Simulation summary

r²SCAN+rVV10 run on K2PtBr5 (Cmcm) finished: density ρ = 4.37 g cm⁻³, decomposition energy (negative if stable) = 53 meV atom⁻¹, atomization energy per atom = 3.09 eV per atom, DOS(EF) = 0.06 per eV per atom
DFT-PBE run on SrB2O4 (C2/c) finished: density ρ = 3.22 g cm⁻³, decomposition energy (negative if stable) = -24 meV atom⁻¹, atomization energy per atom = 6.51 eV per atom
DFT-r2SCAN run on rutile TaO2 (P42/mnm) finished: density ρ = 10.06 g cm⁻³, decomposition energy (negative if stable) = 83 meV atom⁻¹, atomization energy per atom = 7.32 eV per atom, DOS(EF) = 0.38 per eV per atom [experiment: density = 10 g/cm³ (tetragonal, 298 K)]
r²SCAN+U run on SnZnF6 (R-3) finished: density ρ = 4.66 g cm⁻³
r²SCAN+D4 run on Si5H8Cl4 (I-4) finished: density ρ = 1.66 g cm⁻³, decomposition energy (negative if stable) = 28 meV atom⁻¹
DFT-r2SCAN run on TaP (P63/mmc) finished: density ρ = 10.99 g cm⁻³, atomization energy per atom = 6.20 eV per atom, DOS(EF) = 0.57 per eV per atom [experiment: TaP (I41md): density = 11.1 g/cm³ (given as specific gravity)]
DFT-r2SCAN run on TiMnO4 (Pmn21) finished: density ρ = 4.71 g cm⁻³, decomposition energy (negative if stable) = 14 meV atom⁻¹, atomization energy per atom = 5.87 eV per atom
r²SCAN+U run on Mn3ZrF6 (R-3m) finished: density ρ = 2.05 g cm⁻³, decomposition energy (negative if stable) = 432 meV atom⁻¹
r²SCAN+rVV10 run on RuCdK2Cl6 (Fm-3m) finished: density ρ = 3.41 g cm⁻³, atomization energy per atom = 3.24 eV per atom
DFT-r2SCAN run on BaBi3 (P63/mmc) finished: density ρ = 8.37 g cm⁻³, atomization energy per atom = 2.68 eV per atom, DOS(EF) = 0.74 per eV per atom
DFT-PBE run on Hf2Lu2S3 (P-3m1), ISPIN = 1 finished: density ρ = 9.70 g cm⁻³, atomization energy per atom = 5.70 eV per atom, DOS(EF) = 0.63 per eV per atom
DFT-r2SCAN run on ZrLi2N2 (P-3m1) finished: density ρ = 4.37 g cm⁻³, atomization energy per atom = 5.00 eV per atom
DFT-r2SCAN run on Al4Be4Fe4Zr (I4/mmm) finished: density ρ = 4.74 g cm⁻³, decomposition energy (negative if stable) = 125 meV atom⁻¹, atomization energy per atom = 4.36 eV per atom, DOS(EF) = 0.36 per eV per atom
DFT-r2SCAN run on TaRh2SbO8 (Imm2) finished: density ρ = 7.86 g cm⁻³, decomposition energy (negative if stable) = 0 meV atom⁻¹, atomization energy per atom = 5.42 eV per atom
DFT-r2SCAN run on Ag3SbS4 (R3c) finished: density ρ = 5.12 g cm⁻³, decomposition energy (negative if stable) = 31 meV atom⁻¹, atomization energy per atom = 3.03 eV per atom
DFT-PBE run on Co3FeY2 (P63/mmc) finished: density ρ = 7.22 g cm⁻³, atomization energy per atom = 4.88 eV per atom, DOS(EF) = 1.32 per eV per atom
DFT-PBE run on YCuBeSi2 (I-4m2) finished: density ρ = 4.75 g cm⁻³, atomization energy per atom = 4.60 eV per atom, DOS(EF) = 0.25 per eV per atom
r²SCAN+U run on Cr3F7 (Cmmm) finished: density ρ = 3.48 g cm⁻³
r²SCAN+U+rVV10 run on Rb2MnCl5 (P4/mmm) finished: density ρ = 2.83 g cm⁻³, decomposition energy (negative if stable) = 14 meV atom⁻¹
DFT-r2SCAN run on AuMnF6 (I4/mmm) finished: density ρ = 4.57 g cm⁻³, atomization energy per atom = 3.44 eV per atom
DFT-PBE run on palmierite-type V2Sr3O8 finished: density ρ = 4.34 g cm⁻³, decomposition energy (negative if stable) = -78 meV atom⁻¹, atomization energy per atom = 6.00 eV per atom
DFT-PBEsol run on Th3N4 (R-3m) finished: density ρ = 10.82 g cm⁻³ [experiment: density = 10.5 g/cm³ (α)]
DFT-r2SCAN run on ThBiRaFrO6 (F-43m) finished: density ρ = 9.33 g cm⁻³, decomposition energy (negative if stable) = 36 meV atom⁻¹
r²SCAN+D4 run on WHgTe2 (P-6m2) finished: density ρ = 9.75 g cm⁻³, decomposition energy (negative if stable) = 94 meV atom⁻¹